Simulation summary

Sc2MgFe (P4/mmm) by r²SCAN -> colour CIELAB (L*) 79, colour CIELAB (a*) -2, colour CIELAB (b*) 1, colour CIELAB (C*) 2